First-principles data

Crystal  Space group  System  Method  Remark  Electron effective mass [mₑ]
Pb5Se4Te  P3m1  -  DFT (PBEsol)  -  0.21
PbIn2SnO6  #148  at 3 GPa  DFT (PBEsol)  -  0.28
LiAlS2  #160  -  TASK  -  0.40
BeZn4Se5  #82  on the lattice of BeCd4Se5  TASK  -  0.17
ZrSO  #62  -  rVV10  doubtful  2.98
LiO  #64  -  DFT (r2SCAN)  -  1.57
YI3  -  sheet  hybrid DFT (HSE06)  -  0.55
Li2GeTe3  Cm  Cm order  DFT (PBEsol)  -  0.18
K3Na2AuO2Te  #115  +2% biaxial strain in the (001) plane, other dimensions held  DFT (LDA)  -  1.06
ilmenite-type ZnGeO3  R-3  +1.5% shear strain between [1-100] and [0001]  DFT (LDA)  -  0.24
C6H8N2O3  #15  -  r2SCAN+rVV10  -  4.00
Ag2Al2SeS3  C2  -  PBEsol+D3  -  0.20
C4H3N3  #7  +4.5% uniaxial strain along [001]  r2SCAN+D3(BJ)  doubtful  3.27
CTe2  #62  -  HSE06+D3  -  0.90
ordered MgS0.125Se0.875  #156  -  mBEEF  -  0.25
C12H36Cl12O6S6Tc3  P-1  at 3 GPa  rVV10  doubtful  4.43
SbAsSe4  #2  -  vdW-DF-C09  -  0.45
Ba3La3LuO9  #146  -  DFT (PBEsol)  -  0.50
ordered LiSn0.5Ge0.5S2  #8  -0.5% biaxial strain in the (100) plane  DFT (PBEsol)  -  0.40
α-NiMoO4  C2/m  +2.4% biaxial strain in the (001) plane, other dimensions held  HISS  doubtful  3.63
ordered PbSn3Se3.5S0.5  #8  +2% biaxial strain in the (010) plane  rev-vdW-DF2  -  0.23
RaAs2O6  #162  -  TASK  -  0.54
C4H5N3O5  #2  -1.2% biaxial strain in the (001) plane  SOGGA  doubtful  4.92
C18H8N4O2  #12  at 1.5 GPa  rVV10  doubtful  1.23
SrZnYTaO6  #216  -  SCAN  -  0.77
Sr4Hf3O10  #139  at 5 GPa  rSCAN  -  0.50
CH8N4O4Te  #2  +2% biaxial strain in the (100) plane  HSE06+D3(BJ)  -  0.98
Tl3AgH4  Imm2  on the lattice of Cs3AgH4  HLE16  doubtful  0.50
C2H6Se6  P21/c  -  MS1  -  1.60
Na2SnI4  #65  -  hybrid DFT (HSE06)  -  0.43
CsCdCoH6  #149  -  rSCAN  doubtful  1.26
MgY2SiSe6  #148  -  DFT (PBEsol)  -  0.25